Calculated properties

a-InGaZnO (In:Ga:Zn = 2:1:1), O atom (bonded to 1 Ga and 3 Zn; 2.82 Å from the defect) at interstitial H (charge -1; as H on metal; nearest metals Ga at 1.7 Å, Ga at 1.7 Å, Ga at 2.8 Å, Ga at 3.1 Å and Zn at 3.3 Å) / LAK on r²SCAN geometries (remark: such values missed their lab check; a learned potential made the glass; usually not the lowest form at this charge; the sign means little, as η is near 1) / C_Q (e²qQ/h) of ¹⁷O: 2.10 MHz
a-InGaZnO4 (cooling rate 270 K/ps), O atom (bonded to 1 In, 1 Ga and 2 Zn; 3.03 Å from the defect) at an O vacancy holding one H (charge -1; as H on metal; the missing O was bonded to 2 In and 2 Ga; nearest metals Ga at 2.1 Å, In at 2.4 Å, Ga at 2.4 Å, In at 2.8 Å and In at 3.2 Å) / HSE06 on r²SCAN geometries (remark: such values missed their lab check; a learned potential made the glass; it may ionize in a larger cell; metals trap two of the electrons, and in HSE06 such forms are almost never as stable as charge +1; includes a lasting rearrangement of the glass) / C_Q (e²qQ/h) of ¹⁷O: 1.74 MHz
a-InGaZnO (In:Ga:Zn = 1:3:6), O atom (neighbours Zn at 1.92 Å (which has 3 O), Ga at 1.95 Å (3 O), Zn at 2.03 Å (4 O), In at 2.33 Å (6 O); 2.22 Å from the defect) at an O vacancy holding one H (charge -1; as H on metal; the missing O was bonded to 2 In, 1 Ga and 1 Zn; nearest metals In at 2.0 Å, Zn at 2.0 Å, Ga at 2.5 Å, In at 2.6 Å and Zn at 3.1 Å) / LAK on r²SCAN geometries (remark: such values missed their lab check; a learned potential made the glass; the structure isn't a minimum in HSE06; metals trap two of the electrons, and in HSE06 such forms are almost never as stable as charge +1; includes a lasting rearrangement of the glass) / C_Q (e²qQ/h) of ¹⁷O: -1.00 MHz / asymmetry ηQ of the quadrupole coupling tensor: 0.56
amorphous InZnO_x (In/Zn = 2/1), O atom (of a hydroxyl; neighbours Zn at 2.08 Å (which has 5 O), In at 2.24 Å (5 O), Zn at 2.26 Å (5 O); H at 0.980 Å; 0.98 Å from the defect) at interstitial H (charge -1; as a hydroxyl; nearest metals Zn at 2.5 Å, Zn at 2.6 Å, In at 2.6 Å, In at 2.6 Å and In at 2.8 Å) / r2SCAN (remark: such values missed their lab check; a learned potential made the glass; it may ionize in a larger cell; metals trap two of the electrons, and in HSE06 such forms are almost never as stable as charge +1; includes a lasting rearrangement of the glass) / C_Q (e²qQ/h) of ¹⁷O: -4.82 MHz / asymmetry ηQ of the quadrupole coupling tensor: 0.53